{"compound": "gas-phase reaction Ni(EtCp)2 → Ni(EtCp)(CH3) + cyclo[C(CH2)CHCHCHCH]", "method": "ωB97M(2)//PBE0-D3(BJ)", "remark": "the same calculation in ωB97M-V missed its lab check on main-group barriers; the saddle lies below the separated products; a bond opens before this saddle, over an unknown barrier", "activation enthalpy at 298 K (one step) [kJ/mol]": 283.2}
{"compound": "rock-salt MgO", "system": "B–B defect pair (B_Mg–B_Mg), charge 0, C2 symmetry, local vibrational mode: the 5th highest of 6", "method": "r²SCAN", "remark": "the structure may be metastable in r2SCAN; may lie within the host's longitudinal optical band", "angle of the motion from a ⟨110⟩ direction (for one of the defect's two B) [degrees]": 15}
{"compound": "AlN with an amorphous structure", "system": "one Ar atom, in a ring of 6 Al and 6 N atoms at the bottleneck of a single cell, with a closest contact of 2.25 Å (Ar–Al), centered 1.91 Å from the nearest atom in the unperturbed amorphous structure", "method": "PBE0-D3(BJ) on r2SCAN+rVV10 geometries", "remark": "not checked against measurements; a learned potential made the glass; bonds of the glass change; a lower path may be missing; counted from a lower form of the glass", "barrier to diffusion (highest point of the easiest path through the glass, relative to the lowest site) [eV]": 4.31}
{"compound": "cubic BP", "system": "Co-for-B substitution, defect charge +1, spin moment 1 μ_B, 1×10²⁰ defects per cm³, phonon-electron scattering not included", "method": "r2SCAN + T-matrix and Boltzmann transport", "remark": "this method missed its lab check on dopants that give free carriers; leaves out scattering by the defect's spin or reorientation; rough, as its spin state depends on the k-points", "mean phonon-defect scattering rate (1.5 THz) [ns⁻¹]": 1.8, "mean phonon-defect scattering rate (2 THz) [ns⁻¹]": 8.7, "mean phonon-defect scattering rate (3 THz) [ns⁻¹]": 420, "mean phonon-defect scattering rate (4 THz) [ns⁻¹]": 180, "mean phonon-defect scattering rate (6 THz) [ns⁻¹]": 220, "mean phonon-defect scattering rate (8 THz) [ns⁻¹]": 150}